{"formula": "a-InGaZnO4 (low density, 4.75 g/cc)", "case": "Ga atom (bonded to 4 O; 3.02 Å from the defect) at an O vacancy (charge 0; the missing O was bonded to 2 In and 1 Zn; nearest metals Zn at 1.6 Å, In at 1.9 Å, In at 2.5 Å, Ga at 3.0 Å and Ga at 3.5 Å)", "xc": "HSE06 on r2SCAN geometries", "remark": "such values missed their lab check; a learned potential made the glass", "C_Q (e²qQ/h) of ⁷¹Ga [MHz]": -18.6}